According to r2SCAN+rVV10//rev-vdW-DF2, the reaction OH* → H* + O* on Ni/Si-terminated NiSi(010) (axes b < a < c) (remark: the same calculation in rev-vdW-DF2 missed its lab check) has a transition-state energy relative to the adsorbed reactant of 1.18 eV.

According to optB88-vdW//rev-vdW-DF2, the bond scission of adsorbed Al(CH3)F that gives Al(CH3)* and F* on rhodium (211) (remark: the same calculation in rev-vdW-DF2 missed its lab check) has a transition-state energy relative to the adsorbed reactant of 0.73 eV.